Simulation summary

We ran PBEsol + Boltzmann transport with a constant mean free path on the Rb-Hg compound Rb2Hg7 [P-3m1] (r²SCAN geometry) (remark: the same calculation in r2SCAN missed its lab check) and found that its ordinary weak-field Hall coefficient at 295 K (negative if electron-like) (field along a) is -3.54 ×10⁻¹⁰ m³/C, its ordinary weak-field Hall coefficient at 295 K (negative if electron-like) (field along c) is 2.91 ×10⁻¹⁰ m³/C and its ordinary weak-field Hall coefficient at 295 K (negative if electron-like) (averaged over directions) is -1.39 ×10⁻¹⁰ m³/C. When Y-doped anatase TiO2 with 1 Y on the Ti sublattice and 1 H at interstitial sites per 16 f.u. (lowest-energy configuration found, zero stress, space group Pm, axes of the ideal anatase cell with a ≤ b) is calculated with DFT (LDA) (remark: the same calculation in PBEsol on the r2SCAN+rVV10 structure missed its lab check; its symmetry isn't settled), the optical permittivity along a is 6.43, the optical permittivity along b is 6.60 and the optical permittivity along c is 5.98. We ran HSE06-D3(BJ) on r2SCAN+rVV10 geometries on the AbbA CbA structure of the antiparallel (AP) bilayer with HfS2 above GaS (stacking listed bottom to top, anions in uppercase, layers strained to a common in-plane lattice constant) (remark: not checked against measurements) and found that its electrostatic potential step (vacuum above minus below) is -3.1 mV. We ran rev-vdW-DF2//r2SCAN+rVV10 on an inhibitor layer of imidazole (bound by imidazole → imidazole*) on OH-terminated amorphous Al2O3 (7.2 OH nm⁻²) (surface cell area 1.11 nm²) (remark: r2SCAN+rVV10 missed its lab check on layers' densities and losses; one more molecule would fit; one patch of a glass that a learned potential made; the slab has a lower form) and found that its reaction energy per added molecule (from 0.9 to 1.8 per nm²) is -0.85 eV and its reaction energy per added molecule (from 1.8 to 2.7 per nm²) is -0.52 eV. When the removal of one fluorine atom from an isolated AsO2F molecule to leave AsO2 is calculated with CCSD(T)//ωB97X-D3(BJ) (remark: not checked against measurements), the bond dissociation energy at 0 K is 3.95 eV. We ran RPBE on r2SCAN+rVV10 geometries on Rh adatom on a free-standing 1T-PtSe2 monolayer containing a single top-layer Se vacancy (remark: the same calculation in r2SCAN+rVV10 missed its lab check; a lower state that displaces an atom of the sheet isn't counted) and found that its binding energy (at its deepest site, against the free atom, positive if bound) is 3.90 eV and its energy relative to an adatom on the pristine sheet (at its deepest site) is -1.41 eV. When an interstitial O2 molecule in amorphous In-Ga-Zn oxide (In:Ga:Zn = 1:3:6) (at a site beside a void where it rests at charge 0 as a triplet O2 molecule, with O bonded to no metal, and O bonded to no metal, Fermi level at the conduction band minimum, against O2 gas) is calculated with DFT-HSE06 (remark: a learned potential made the glass; not checked against measurements, and a related check on crystals missed; without dispersion; one site in one model), the formation energy (charge 0) is 0.14 eV, the formation energy (charge -1) is -0.44 eV and the formation energy (charge -2) is -1.01 eV. We ran DFT-HSE06 on a W(In) center in indium aluminum nitride InAl7N8 [Cm] (ordered alloy, chemical potentials referenced to the elemental phases) (remark: a hybrid suits this metal reservoir poorly; not checked against measurements) and found that its formation energy with Fermi level at valence band top (charge -1) is 7.06 eV. We ran ωB97M-V//ωB97X-D3(BJ) on the gas-phase dissociation InH2(NMe2) → InH2 + NMe2 (remark: not checked against measurements) and found that its bond dissociation energy at 0 K is 2.70 eV. When the gas-phase ligand exchange Cu(P(CH3)3)(acac) + AlH3 → CuH(P(CH3)3) + AlH2(acac) (acac: acetylacetonate) is calculated with PW6B95-D3(BJ)//ωB97X-D3(BJ) (remark: not checked against measurements), the transition-state enthalpy at 298 K (relative to the separated reactants, singlet path, step 2 of 2) is -168.4 kJ/mol. We ran r2SCAN+rVV10 on a vacuum-separated HfO2 (001) slab containing 6 cation planes and constructed from the non-centrosymmetric orthorhombic structure (space group Pca2_1) (polar axis: c, cell area: 26 Å², H2O uptake: 4 per face per cell, face labels: as-cut polarization) (remark: not checked against measurements; the film left that phase as it relaxed, and what it became depends on the search) and found that its excess stress per face along the cell's 5.01 Å edge (positive if tensile) is -7.17 N/m, its excess stress per face perpendicular to the cell's 5.01 Å edge (positive if tensile) is -7.62 N/m and its magnitude of the shear excess stress per face along the cell's 5.01 Å edge is 0.11 N/m. When H hopping between interstitial positions in vanadium nitride V2N [P-31m] is calculated with DFT-r2SCAN (remark: not checked against measurements; reaching this path from the most stable site may cost more), the migration barrier for diffusion within the (001) plane (without zero-point energy) is 0.68 eV and the migration barrier for diffusion within the (001) plane (with zero-point energy) is 0.73 eV. We ran r2SCAN+rVV10 on vacancy-compensated Cr-doped Pca2₁ ZrO2, Cr on 6.25% of cation sites and vacancies on 1.56% of O sites (zero stress, one Zr30Cr2O63 special quasirandom structure (SQS)) (remark: not checked against measurements) and found that its lattice constant a is 5.261 Å, its lattice constant b is 5.052 Å and its lattice constant c is 5.066 Å. When magnesium- and titanium-codoped wurtzite Al0.67Sc0.33N, with 8.33% and 8.33% of cation sites occupied, respectively (zero stress, single Al24Sc16Ti4Mg4N48 SQS, homogeneous polarization switching via the nonpolar h-BN-like phase) is calculated with r2SCAN+rVV10, the volume per cation site (at the transition state) is 22.75 Å³, the c/a ratio (at the transition state) is 1.311 and the calculated band gap (at the transition state) is 1.4 eV. When a Zn(Ga) center in indium gallium zinc oxide InGaZnO4 [P2/m] (Ga and Zn ordered in rows, charge 0, spin 1/2, about Cs symmetry, nucleus: O with 1 Zn at 2.00 Å and 3 In at 2.16 to 2.17 Å, 2.89 Å from the atom with the most spin, mean of 2 alike) is calculated with r2SCAN on HSE06 geometries (remark: the sign means little, as η is near 1), the quadrupole coupling eQVzz/h of ¹⁷O is -0.70 MHz. We ran RPBE on r2SCAN geometries on Al substituting for Ir in amorphous Ir45Ta55 (average over sites) (remark: not checked against measurements; a learned potential made the glass; only 2 sites gave a value; sites were chosen for an easy hop of the host's atom) and found that its binding energy to a neighbouring Ir vacancy (positive if they attract) is -0.25 eV and its barrier to hop into a neighbouring Ir vacancy is 0.88 eV. We ran DFT-HSE06 on N on Al's site in wurtzite AlN [P63mc] (charge -2, spin 1, about Cs symmetry, nucleus: N with 1 N at 1.33 Å and 3 Al at 1.92 to 1.93 Å, 1.33 Å from the atom with the most spin) and found that its principal ¹⁴N hyperfine value (smallest in size) is 2.40 MHz, its principal ¹⁴N hyperfine value (middle in size) is 4.75 MHz, its principal ¹⁴N hyperfine value (largest in size) is -7.98 MHz and its core-polarization part of the isotropic ¹⁴N hyperfine coupling is -7.40 MHz. We ran r2SCAN-D4//ωB97X-D3(BJ) on the gas-phase reaction e + C3H6 → CH3CHCH + H⁺ + 2e (parent molecule: propene) and found that its thermochemical threshold energy at 0 K is 18.12 eV. When an Ag(C) center in 3C-SiC [F-43m] ([defect] = 1×10²⁰ cm⁻³, q = +3, ignoring scattering from mobile carriers) is calculated with PBEsol (partly with r2SCAN force constants) + T-matrix and Boltzmann transport (remark: the same calculation in r2SCAN missed its lab check on dopants that give free carriers; the defect's scattering is probably a little low; from a small supercell, whose images affect the defect strongly), the reduction of the lattice thermal conductivity at 300 K is 64 % and the added thermal resistivity at 300 K is 3.7 m K/kW. When an O atom (neighbours Ga at 1.82 Å (which has 4 O), In at 2.10 Å (6 O), In at 2.17 Å (3 O); 2.78 Å from the defect) at an O vacancy holding one H (charge 0; as H on metal; the missing O was bonded to 2 Ga and 1 Zn; nearest metals Zn at 2.1 Å, In at 2.1 Å, In at 2.5 Å, Ga at 3.2 Å and Ga at 3.6 Å) in amorphous In-Ga-Zn oxide (In:Ga:Zn = 2:3:1) is calculated with DFT-r2SCAN (remark: a learned potential made the glass; this form is never the stable one in HSE06), the net s spin on the atom (in its PAW sphere) is 0.007 electrons and the net p spin on the atom (in its PAW sphere) is 0.050 electrons. When an excess Ru atom dissolved in methylated organosilicate (SiCOH), one –CH3 per Si (total charge 0, sample mean over the set of cells) is calculated with r2SCAN+rVV10 on r2SCAN geometries (remark: not checked against measurements; the glass is a bond-switching model; a saddle is unconfirmed; a lower path may be missing; an electronic state is unsure), the barrier to migrate 10 Å from its lowest site is 3.31 eV. We ran TASK on r2SCAN geometries on selenium-doped InP (F-43m) with a dopant concentration of 7.3×10²⁰ atoms/cm³ (3.7% of the phosphorus replaced) (without spin-orbit coupling, r2SCAN+rVV10 cell size and shape kept as before doping, periodically spaced neutral dopants) (remark: not checked against measurements) and found that its number of free electrons per dopant is 1. We ran RPBE + transition-state theory with r2SCAN vibrations on the Si adatom on Mo/Si-terminated A15 Mo3Si(100) (most stable bulk-truncated termination) (remark: the same calculation in r2SCAN missed its lab check on pure metals' adatoms) and found that its log10 of the defect's own diffusion coefficient in cm²/s at 300 °C (along the faster of two perpendicular surface axes) is -7.6, its log10 of the surface mass-transport diffusivity δD in cm³/s at 100 °C (along the faster of two perpendicular surface axes, stoichiometric crystal) is -25.9, its log10 of the surface mass-transport diffusivity δD in cm³/s at 300 °C (along the faster of two perpendicular surface axes, stoichiometric crystal) is -20.3 and its log10 of the surface mass-transport diffusivity δD in cm³/s at 400 °C (along the faster of two perpendicular surface axes, stoichiometric crystal) is -18.7. We ran DD-r2SCAN on the Mg(C)-B(C) complex in cubic diamond (C) (lowest-energy configuration for each charge state) and found that its relaxation volume (charge 0) is 10.8 Å³, its slope of the formation energy with tensile biaxial strain in the (001) plane (charge 0, minimum over orientations) is -614 meV/%, its slope of the formation energy with tensile biaxial strain in the (001) plane (charge 0, maximum over orientations) is -542 meV/%, its slope of the formation energy with tensile strain under uniaxial stress along [110] (charge 0, minimum over orientations) is -350 meV/% and its slope of the formation energy with tensile strain under uniaxial stress along [110] (charge 0, maximum over orientations) is -258 meV/%.